DFT results

Task: estimate the PET-OMat-S (machine-learned potential) result for GaB2Al3Sb6 [P31m].
Answer: formation energy 0.14 eV per atom